niobium monoxide (space group Pm-3m), uniaxial strain ∥ [111]: +1.5%, transverse dimensions constant | SCAN | density of states within about 0.2 eV of the Fermi level: 0.336 states/eV per atom
Co4P4Se3S (space group R3) | HLE16 (remark: doubtful) | mean electronic relative permittivity: 27.48 | long-wavelength refractive index (mean over directions): 5.243
VTiHf2O8 (space group Pmm2), uniaxial strain ε = -0.8% along [010] | GGA-PBEsol | magnetic moment: 0.1 μB per atom
HgLaSbS (space group R-3m), under biaxial strain of -3.6% in the (0001) plane | r²SCAN | energy relative to the unstrained cell: 30.11 meV/atom | mean in-plane stress, positive in tension: -4.687 GPa
Cd6S2SeTe3 (space group Cm) | HSEsol | calculated band gap: 1.1 eV
C26H16Se2 (space group P2/c) | rVV10 | bulk modulus: 13 GPa
cubic perovskite NpBaO3 | r²SCAN | largest spin moment on one atom: 3.107 μB
Ni5HfAs (space group P4/mmm) | SevenNet-0 (machine-learned potential) | formation energy: -0.4 eV per atom